According to r²SCAN+rVV10, the (0001) surface of RhTeCl (P-3m1) has an ionization potential (IP) of 6.3 eV. At the r²SCAN+rVV10 level, a (001)-oriented surface of Cl4Cs2Yb (I4/mmm) shows an ionization potential (IP) of 1.5 eV.